Formula, System, Theory, Remark, In 1s BE shift (initial state only) vs. mean In BE of the defect-free film [eV], Initial-state In 1s core-level shift (CLS) from the same atom's binding energy in the pristine structure [eV]
amorphous In-Zn oxide (In:Zn = 1:1), "In atom (bonded to 5 O; 3.48 Å from the defect) at interstitial H (charge -1; as a hydroxyl; nearest metals Zn at 2.3 Å, In at 2.5 Å, Zn at 2.5 Å, Zn at 2.7 Å and In at 3.0 Å)", r²SCAN, "not checked against measurements; a learned potential made the glass; it may ionize in a larger cell; metals trap two of the electrons, and in HSE06 such forms are almost never as stable as charge +1; includes a lasting rearrangement of the glass; without the cell's charged background, about 0.2 eV higher per unit of positive charge; with the core hole its sign may differ", 0.04, 0.09